When Si₂H₆* → 2 SiH₃* at the Co/Si-terminated CoSi(100) surface covered beforehand by 3.4 CH₂CHCH₂ per square nanometre (periodic surface cell of 1.17 square nanometres) is calculated with harmonic transition-state theory on r2SCAN+rVV10//rev-vdW-DF2 (remark: the same calculation in rev-vdW-DF2 missed its lab check on clean surfaces' barriers; the layer rearranges into a higher form than its reference, and a lower one may exist; an adsorbed state may be short-lived; it may split as it lands; only an estimate, as no saddle converged; the slab's lower magnetic state isn't used), the decadic logarithm of the forward rate coefficient in s⁻¹ at 200 °C is 2.0, the decadic logarithm of the forward rate coefficient in s⁻¹ at 300 °C is 3.8 and the decadic logarithm of the forward rate coefficient in s⁻¹ at 400 °C is 5.2.
When Re incorporated on the Si sublattice in alpha-quartz silica (charge +1, spin 1, about C2 symmetry, nucleus: O with 2 Si at 1.60 to 1.62 Å, 4.14 Å from the atom with the most spin, mean of 2 alike) is calculated with PBEsol on HSE06 geometries, the a_iso(¹⁷O) is -1.03 MHz, the axial component of the ¹⁷O hyperfine tensor, (A∥ − A_iso)/2 is -0.32 MHz, the ¹⁷O quadrupole coupling constant is -4.93 MHz and the net spin within the atom's Voronoi cell is 0.003 electrons.
We ran DFT (r2SCAN) on an O atom (bonded to 3 In; 3.22 Å from the defect) at an O vacancy holding one H (charge +1; as H on metal; the missing O was bonded to 2 In and 2 Zn; nearest metals In at 1.9 Å, Zn at 2.0 Å, Zn at 2.4 Å, In at 2.6 Å and Ga at 3.5 Å) in amorphous In-Ga-Zn oxide (In:Ga:Zn = 5:1:3) (remark: not checked against measurements; a learned potential made the glass; without the cell's charged background, about 0.2 eV higher per unit of positive charge; with the core hole its sign may differ) and found that its initial-state chemical shift of the O 1s binding energy from its mean in the defect-free film is -0.37 eV and its initial-state O 1s core-level shift (CLS) from the same atom's binding energy in the pristine structure is 0.16 eV.
We ran DFT (r2SCAN) on an O atom (bonded to 2 In and 1 Zn; 3.86 Å from the defect) at an O vacancy (charge +2; the missing O was bonded to 3 In; nearest metals In at 1.9 Å, In at 2.0 Å, In at 2.2 Å, In at 3.7 Å and In at 3.9 Å) in amorphous In-Zn oxide (In:Zn = 5:1) (remark: such values missed their lab check; a learned potential made the glass) and found that its ¹⁷O C_Q is 4.66 MHz and its EFG asymmetry parameter η is 0.26.
When the reaction SiH2I2* → SiHI2* + H* on Si-terminated Mo5Si3(110) is calculated with r2SCAN+rVV10//rev-vdW-DF2 (remark: not checked against measurements), the ΔE_rxn (species adsorbed separately) is -0.47 eV.
When a surface O atom (bonded to 2 Ga, and to Ga of the adsorbate; 1.8 Å below the adsorbate-free surface's top heavy atom) beside the adsorbed product of the step O-GaEt2* + H2O → O-GaEt(OH)* + C2H6 (earlier: GaEt3 binds at O-H and loses Et as C2H6) on hydroxylated β-Ga2O3(010), with 5.8 terminal OH and 5.8 bridging OH per nm² (coverage 0.73 per nm²) is calculated with PBEsol ΔSCF on r2SCAN+rVV10 geometries (remark: its lab check passed, but had no case like this; the product may have lower forms), the binding energy E_b of the oxygen 1s level with respect to the vacuum level of the surface without adsorbates (calibrated to one measured line) is 536.09 eV and the E_B(O 1s) − E_B(substrate O 1s) is 0.32 eV.
When an O atom (bonded to 3 Zn; 3.20 Å from the defect) at an O vacancy holding one H (charge -1; as H on metal; the missing O was bonded to 1 Ga and 3 Zn; nearest metals Zn at 1.7 Å, Ga at 1.9 Å, Zn at 1.9 Å, Zn at 2.0 Å and Zn at 3.5 Å) in a-GaZnO (Ga:Zn = 1:2) is calculated with DFT (r2SCAN) (remark: such values missed their lab check; a learned potential made the glass; it may ionize in a larger cell; metals trap two of the electrons, and in HSE06 such forms are almost never as stable as charge +1), the ¹⁷O C_Q is 4.39 MHz and the EFG asymmetry parameter η is 0.13.
When a surface Si atom (bonded to 3 N, and to F of the adsorbate; 0.2 Å below the adsorbate-free surface's top heavy atom; Si-N 1.68 to 1.75 Å, Si-adsorbate F 1.57 Å; one of 3 alike) beside reacted SF6 (split into F2S (on N) and 4 × F (on Si)) on adsorbate-free β-Si₃N₄(0001) (θ = 0.67 nm⁻²) is calculated with r2SCAN ΔSCF on r2SCAN+rVV10 geometries (remark: its lab check passed, but had no case like this; the surface is metastable, as it has a lower form; other products may be lower), the binding energy E_b of the silicon 2p3/2 level with respect to the vacuum level of the surface without adsorbates (calibrated to one measured line) is 107.36 eV, the E_B(Si 2p3/2) − E_B(substrate Si 2p3/2) is 0.55 eV, the initial-state component of the Si 2p3/2 binding energy shift with respect to the substrate line is 0.16 eV and the final-state component of the Si 2p3/2 CLS (referenced to the substrate line) is 0.39 eV.
We ran PBE0-D3(BJ)/SMD//B3LYP-D4 on Ga–O bond cleavage in GaF₂(H₂O)-OGa(OH)₂(H₂O) (a cluster model of Ga₂O₃) by H₃PO₄ in aqueous solution (plus 3 explicit H2O, etchant conc. 1 M, route beginning with attachment of the incoming group to the metal) (remark: this method missed its lab check; the change with temperature is unreliable; the metal has fewer neighbors than in many solids, so may react far more easily than its film; the metal may hold too few waters; ωB97M-V's barriers on metals are below measured ones; forms with a further bridge, which can be much lower, were left out) and found that its log10 of the pseudo-first-order Eyring rate constant per bond in s⁻¹ at 80 °C and 1 mol/L etchant is 7.9 and its log10 of the pseudo-first-order Eyring rate constant per bond in s⁻¹ at 160 °C and 1 mol/L etchant is 8.7.
We ran PBEsol on r2SCAN geometries on one impact of a neutral 35 eV Ar atom on initially bare Si(100), with buckled dimers (p(2×2)), after adding 10.2 Cl per nm² (incident along the normal, aimed at a point 0.1 Å from the middle of the widest gap between the top atoms, on a line that passes 0.29 Å from Cl 1.1 Å below the top and 0.60 Å from Si 3.0 Å below the top, slab at 0 K, at the moment of the greatest force on the projectile) (remark: not checked against measurements; one trajectory, not a mean) and found that its potential energy change ΔE_pot from the resting slab and far-off projectile is 17.20 eV.
When the Rh_Ru defect 2.1 Å beneath the Al/Ru-terminated (110) surface of RuAl is calculated with rev-vdW-DF2 (remark: this method missed its lab check on pure metals), the Rh-for-Ru substitution energy vs. solid rhodium and ruthenium is -0.99 eV and the energy change on moving the impurity to this site from an equivalent site 4.2 Å below the surface is 0.01 eV.
We ran r2SCAN+rVV10 on the reaction O-AlMe(OiPr)* + H2O → O-Al(OH)(OiPr)* + CH4 (co-reactant's ligand exchange; following O-H* + AlMe2(OiPr) → O-AlMe(OiPr)* + CH4; the grafted Al is bonded to two O and one OH of the surface) on hydroxylated m-HfO₂(001) with 7.6 bridging OH per nm² (computational cell spanning 1.06 nm^2) and found that its final-state Al–O bond length (new bond) is 1.73 Å and its final-state H–O bond length (new bond) is 0.96 Å.
When Be incorporated on the Ga sublattice paired with a Ga vacancy defect in gallium nitride (charge -1, spin 3/2, about C1 symmetry, nucleus: Ga with 4 N at 1.93 to 1.96 Å, 1.93 Å from the atom with the most spin) is calculated with hybrid DFT (HSE06) (remark: the isotropic part lacks core polarization), the Fermi contact term for ⁶⁹Ga is -39.8 MHz and the ⁶⁹Ga anisotropic hyperfine parameter b (A∥ = a + 2b) is 0.62 MHz.
We ran r2SCAN+rVV10 on HfO₂ in the tetragonal P42/nmc phase with S at an anion-site fraction of 1.56% (no external stress, supercell composition Hf₃₂O₆₃S) (remark: not checked against measurements; the tetragonal cell is distorted, and is tetragonal only on average) and found that its shortest lattice parameter of the pseudocubic cell is 5.083 Å, its pseudocubic lattice parameter b_pc, with a_pc ≤ b_pc ≤ c_pc is 5.092 Å and its largest of the three pseudocubic cell lengths is 5.239 Å.
When an O atom (bonded to 1 In and 3 Zn at 1.97 to 2.08 Å) in melt-quenched amorphous InGaZnO₄ (quench rate 3 K/ps) (defect-free, melt-quenched sample 6) is calculated with LAK on r2SCAN geometries (remark: such values missed their lab check; a learned potential made the glass), the ¹⁷O C_Q is -2.48 MHz.
When a wurtzite-phase AlN(0001) film with top and bottom IrAl(110) electrodes shorted together (8 cation planes thick, CsCl-type IrAl strained to fit the film, abrupt single-domain model, polarized from bottom to top, with one N vacancy in the outermost layer at the top interface, one per 83 Å², neutral cell) is calculated with PBEsol with a finer k-mesh on r2SCAN+rVV10 geometries (remark: not checked against measurements; the electrode is strained by up to 5.8%), the defect formation energy of the vacancy (chemical potential from N₂ at 0 K, no correction applied) is 2.95 eV.
We ran r2SCAN+rVV10 on the band of the O-H stretch of weakly hydrogen-bonded OH bonded to two Al and Hf (2 modes per cell) at the reacting site before the step O-H* + (O)2HfCl2* → (O)3HfCl* + HCl (earlier: HfCl4 binds at O-H and loses Cl as HCl, then the grafted group loses Cl as HCl to another O-H) on hydroxyl-terminated α-Al₂O₃(0001) (15.3 μ-OH/nm²) (slab model with a cell area of 1.4 nm²) and found that its average bond length for the stretching mode is 0.969 Å, its longitudinal Cartesian force constant between the bonded atoms is 45.4 eV/Å² and its d_HB(H···Cl/O) is 2.31 Å.
When the reactant adduct of the vapor-phase abstraction step HfF₄ + GeH₃ → HfF₃ + GeH₃F (doublet spin state) is calculated with r2SCAN-D4//ωB97X-D3(BJ) (remark: not checked against measurements; strong spin-orbit coupling is left out), the ΔH(298 K) relative to separated reactants is -16.2 kJ/mol.
When BP (space group F-43m) doped with Se to 2.7×10²¹ cm⁻³ (6.25% substitution of P) (periodic dopants in charge state q = 0, undoped lattice parameters from r2SCAN, w/o SOC) is calculated with TASK on r2SCAN geometries (remark: not checked against measurements), the doping-induced valence band edge shift (aligned at the host cores) is -0.153 eV, the spectral weight retained by the valence band edge is 98 %, the projection of the VBM state onto Se is 3.1 %, the CBM shift upon doping, with host-core alignment is -0.163 eV, the retained spectral weight at the conduction band minimum (CBM) is 97 % and the projection of the CBM state onto Se is 5.8 %.
We ran hybrid DFT (HSE06) on C on Al's site in InAlP2 in P-4m2 (remark: a charge may not be stable; this method missed its lab check on levels) and found that its spectral width of the emission at room temperature (h⁺ capture, initial q = 0) is 0.50 eV.
When a Ga atom (neighbours O at 1.81, 1.82 and 1.87 Å; H at 1.67 Å; nearest metal Ga at 3.01 Å; 1.67 Å from the defect) at interstitial H (charge -1; as H on metal; nearest metals Ga at 1.7 Å, In at 1.8 Å, Ga at 2.7 Å, In at 3.1 Å and Ga at 3.3 Å) in a-InGaO (In:Ga = 1:1) is calculated with HSE06 ΔSCF on r2SCAN geometries (remark: not checked against measurements; a learned potential made the glass; usually not the lowest form at this charge; includes a lasting rearrangement of the glass; without the cell's charged background, about 0.2 eV higher per unit of positive charge), the Ga 2p BE shift vs. mean Ga BE of the defect-free film is -0.02 eV.
We ran LDA on r2SCAN+rVV10 geometries on a free-standing (111) film of 6 cation layers cut from polar orthorhombic (Pca21) ZrO2 (polar axis c, 1×2 cell, with 2 × (OH⁻ added on the positive face and H⁺ added on the negative face), doped with 1 Si for Zr per 92 Å² cell, dopants in the outermost cation layer at the polarization's negative face) (remark: not checked against measurements) and found that its solution energy with α-cristobalite consumed and monoclinic ZrO₂ released is 0.694 eV per Si.
When antipolar orthorhombic Pbca Hf₀.₅Zr₀.₅O₂ with a barium cation fraction of 6.25% and a compensating oxygen-vacancy concentration of 3.12% of O sites (on a (001) polar-phase template at -2% epitaxial strain, in its own energetically favored orientation, one Hf₁₅Zr₁₅Ba₂O₆₂ quasirandom configuration) is calculated with DFT (r2SCAN) (remark: not checked against measurements), the ΔE relative to the polar Pca2_1 film is -50.3 meV per formula unit.
We ran LAK ΔSCF on r2SCAN geometries on a Ga atom (neighbours O at 1.90, 1.98, 1.99, 2.00 and 2.00 Å; nearest metal Ga at 3.22 Å) in a-InGaO (In:Ga = 1:2) (defect-free, melt-quenched sample 3) (remark: not checked against measurements; a learned potential made the glass) and found that its Ga 2p BE shift vs. mean Ga BE of the defect-free film is 0.33 eV.
We ran HSE06 on r2SCAN+rVV10 geometries on antipolar orthorhombic Pbca HfO₂ with a beryllium cation fraction of 3.12% and a compensating oxygen-vacancy concentration of 1.56% of O sites (on a (111) polar-phase template at 0% epitaxial strain, in its own energetically favored orientation, one Hf₃₁BeO₆₃ quasirandom configuration) (remark: not checked against measurements) and found that its highest occupied electronic level measured from that of the polar Pca2_1 film, with energies lined up at the anions is -0.04 eV and its anion-aligned conduction band edge, with the polar Pca21 film's conduction band edge as zero is -0.13 eV.
When an O vacancy with 2 N in place of 2 O beside it near the interface of orthorhombic Hf0.5Zr0.5O2(100) on amorphous SiO2 (in o-Hf₀.₅Zr₀.₅O₂, 0.7 Å away from interface 1) is calculated with DFT (r2SCAN) (remark: one site in one model; a metastable level in HSE06; involves a charge at which two N have bonded as N2 or its anion; the defect moves or rebonds away from this site; includes a wider rearrangement of the stack; the same calculation in HSE06 missed its lab check), the thermodynamic transition level (+5/+4) with respect to the valence band maximum of orthorhombic Hf₀.₅Zr₀.₅O₂ is 0.60 eV, the thermodynamic transition level (+3/+2) with respect to the valence band maximum of orthorhombic Hf₀.₅Zr₀.₅O₂ is 2.73 eV and the thermodynamic transition level (+2/+1) with respect to the valence band maximum of orthorhombic Hf₀.₅Zr₀.₅O₂ is 3.16 eV.
We ran ωB97M-V//ωB97X-D3(BJ) on the exchange reaction Al(CH₃)₂Cl(g) + SiH₂I₂(g) → Al(CH₃)ClI(g) + SiH₂ICH₃(g) (remark: not checked against measurements) and found that its molar reaction enthalpy Δ_rH at T = 298 K is -72.4 kJ/mol, its Gibbs free energy change for the reaction at 100 °C and 1 bar is -76.6 kJ/mol, its Gibbs free energy change for the reaction at 200 °C and 1 bar is -78.1 kJ/mol, its Gibbs free energy change for the reaction at 300 °C and 1 bar is -79.6 kJ/mol and its Gibbs free energy change for the reaction at 400 °C and 1 bar is -81.2 kJ/mol.
We ran r2SCAN-D4/SMD//B3LYP-D4 on the aqueous cleavage of the Si-C bond of SiF3-CH2OH (a cluster model of a low-k film, as made or after a plasma) by OH⁻ (3 further explicit waters, etchant at 1 mol/L, associative path) (remark: this method missed its lab check) and found that its largest free energy barrier at 25 °C measured from the reactants or any preceding minimum is 125.0 kJ/mol and its log10 of the pseudo-first-order Eyring rate constant per bond in s⁻¹ at 25 °C and 1 mol/L etchant is -9.1.
We ran r2SCAN+rVV10 on monoclinic ZrO₂ (P21/c) alloyed with Ca and Ta at 6.25% and 12.5% of the metal sites, respectively (unstressed, disorder represented by a single Zr₂₆Ta₄Ca₂O₆₄ quasirandom cell) (remark: not checked against measurements) and found that its shortest lattice parameter of the pseudocubic cell is 5.124 Å, its pseudocubic lattice parameter b_pc, with a_pc ≤ b_pc ≤ c_pc is 5.223 Å and its largest of the three pseudocubic cell lengths is 5.278 Å.
When an O atom (bonded to 1 Ga and 2 Zn; to 1 In, 1 Ga and 2 Zn without the defect; 3.04 Å from the defect) at an O vacancy holding one H (charge -1; as H on metal; the missing O was bonded to 1 In, 1 Ga and 2 Zn; nearest metals Zn at 1.9 Å, Zn at 2.0 Å, Ga at 2.0 Å, In at 2.2 Å and Zn at 2.8 Å) in amorphous In-Ga-Zn-O (In:Ga:Zn = 1:3:6) is calculated with DFT (r2SCAN) (remark: not checked against measurements; a learned potential made the glass; it may ionize in a larger cell; metals trap two of the electrons, and in HSE06 such forms are almost never as stable as charge +1; without the cell's charged background, about 0.2 eV higher per unit of positive charge; with the core hole its sign may differ), the initial-state chemical shift of the O 1s binding energy from its mean in the defect-free film is -0.26 eV and the initial-state O 1s core-level shift (CLS) from the same atom's binding energy in the pristine structure is -0.10 eV.
When the dissociation of adsorbed Ni(CH₂CHCH₂)(CH₂CHCH) into adsorbed Ni(CH₂CHCH₂) and CH₂CHCH on the Al-terminated NiAl(100) surface is calculated with harmonic transition-state theory on optB88-vdW//rev-vdW-DF2 (remark: the same calculation in rev-vdW-DF2 missed its lab check on barriers), the decadic logarithm of the forward rate coefficient in s⁻¹ at 200 °C is 7.8, the decadic logarithm of the forward rate coefficient in s⁻¹ at 300 °C is 8.8, the decadic logarithm of the forward rate coefficient in s⁻¹ at 400 °C is 9.5 and the log10 of the site-normalized backward rate constant in s⁻¹ at unit coverages, 300 °C is 5.1.
When Mg-doped polar orthorhombic Hf₀.₇₅Zr₀.₂₅O₂ (Pca2₁) with Mg on 6.25% of cation sites and charge-compensating vacancies on 3.12% of O sites (cell and ions relaxed to zero stress, single Hf₂₃Zr₇Mg₂O₆₂ SQS cell, single-domain state, 1 along the long axis, 3 along P measured from the fluorite phase) is calculated with r2SCAN+rVV10 (remark: not checked against measurements), the d33 piezoelectric coefficient is -1.2 pm/V, the d31 piezoelectric coefficient is -0.9 pm/V, the d32 piezoelectric coefficient is -2.1 pm/V, the d15 piezoelectric coefficient is 0.0 pm/V, the d24 piezoelectric coefficient is 8.3 pm/V and the d33,f (clamped film, along c) is -2.11 pm/V.